DFT results

r²SCAN gives As substituting for Se (next to 4 Zn) in MgZn2SSe2 (Imm2) (1 in 10) a computed largest Eg near the Fermi energy of 1.762 eV and a computed occupied-unoccupied gap of 0.290 eV.

HSE06 predicts that a neutral Se vacancy (6-fold site) in CaY₆Se₈ (Fm-3m) (60-atom cell, chemical potentials of the pure elements) (remark: doubtful: it includes the strain energy of another functional's geometry) has a formation energy of 3.93 eV.

HSE06 gives the (1 0 0) face of Zr₂CoNi (P2₁/m) (slab thickness = 9.8 Å) (remark: doubtful: it includes the strain energy of another functional's geometry) a surface energy of 1.61 J m⁻².

GGA-PBEsol gives Al₄Ga₃B₃P₈As₂ (Cm) (remark: doubtful: it relaxed to a cell whose proportions differ from the given one's by over 8%) a cell volume per atom of 17.8 Å³/atom.

MEAM (force field) predicts that the (1 1 0) face of CoNi₃ (P4/mmm) (slab thickness = 6.9 Å) has a surface energy of 1.95 J m⁻².

r²SCAN+SOC predicts that Ge substituting for Bi (site 1 of 2) in Ni2InBi (P-6m2) (1 in 9) (remark: doubtful: it includes the strain energy of another functional's geometry) has a ΔE_sub of -0.55 eV.

r²SCAN predicts that a neutral Mn vacancy (site 2 of 4) in Nb₃Mn₈Ir (P3m1) (36-atom cell, chemical potentials of the pure elements) (remark: doubtful) has a formation energy of -1.62 eV.

GGA-PBEsol predicts that a neutral In-on-Ag antisite (11-fold site) in LaAg₃In₂ (P6₃/mmc) (36-atom cell, chemical potentials of the pure elements) has a formation energy of 0.19 eV.

LDA predicts that the (1 0 0) face of Pt₂AuGa₂ (P4/mbm) (slab thickness = 11.1 Å) has an electron work function of 5.08 eV.

GGA-PBEsol gives Si on the Ga site (5-fold site) in La₂Pt₄NiGa₃ (C222) (on 1 of 9 sublattice sites) a D(E) averaged from about 0.4 eV below to about 0.4 eV above EF of 0.613 states/eV per atom.

optB88-vdW gives the (1 0 0) face of Hf₄Ru₃Ir (I4/mmm) (slab thickness = 11.4 Å) an electron work function of 4.64 eV.

r²SCAN+SOC gives the (10-10) face of MgLaCu (P-62m) (slab thickness = 19.8 Å) a D(E) averaged from about 0.2 eV below to about 0.2 eV above EF of 0.933 states/eV per atom.